DFT results

Q: What does PBE-D3 give for N$_{2}$ on the −1%-strained NaF(001) surface?
A: The VL shift is -0.030 eV.